formula, system, functional, remark, result
low-density amorphous structure of InGaZnO4 at 5.24 grams per cubic centimetre, "O atom (neighbours Zn at 1.83 Å (which has 3 O), Zn at 1.86 Å (4 O), Zn at 1.91 Å (4 O); 2.89 Å from the defect) at an O vacancy (charge +2; the missing O was bonded to 1 In, 1 Ga and 1 Zn; nearest metals Zn at 2.2 Å, Ga at 3.0 Å, Zn at 3.4 Å, In at 3.4 Å and Zn at 3.4 Å), broadening = 1 eV, energy calibrated to expt. ZnO peak", r2SCAN with half a core hole, such values missed their lab check; a learned potential made the glass; the structure isn't a minimum in HSE06; includes a lasting rearrangement of the glass, O K-edge absorption threshold (taken at a cross-section of 0.25 Mb) 531.66 eV; centre of gravity of the oxygen K-edge X-ray absorption spectrum over 528–548 eV 538.96 eV; O K-edge XAS peak position (1st of 2 peaks) 536.5 eV; energy position of oxygen K-edge XANES peak 2 of 2 543.4 eV
the aqueous cleavage of the Si-O bond of Si(CH2NH2)(OH)2-OSiH3 (a cluster model of a low-k film or a silane's monolayer) by HF with H3O⁺, "3 further explicit waters, etchant at 1 mol/L, its parts already together, associative path", ωB97M-V/C-PCM//B3LYP-D4, this method missed its lab check, "effective activation Gibbs energy at 25 °C (maximum rise above the lowest preceding minimum, reactants included) 30.8 kJ/mol; log10 k (Eyring, per bond, k in s⁻¹, 25 °C, 1 M preassociated etchant) 7.4"
CHCHC adsorbed on Al/Cu-terminated θ-CuAl2(101), -, rev-vdW-DF2, -, Bader charge on the adsorbate (net) -2.66 e; work function change upon adsorption at one adsorbate per 1.41 nm² -0.15 eV; highest harmonic vibrational frequency of the adsorbate 3033 1/cm
gallium mononitride (GaN), "Rh in an interstitial position, charge 0, spin 1/2, about C1 symmetry, nucleus: Ga with 3 N at 1.87 to 2.23 Å and 1 Rh at 2.21 Å, 2.21 Å from the atom with the most spin", PBEsol on HSE06 geometries, the isotropic part lacks core polarization, gallium-69 contact hyperfine constant 61.4 MHz; ⁶⁹Ga anisotropic hyperfine parameter b (A∥ = a + 2b) 3.81 MHz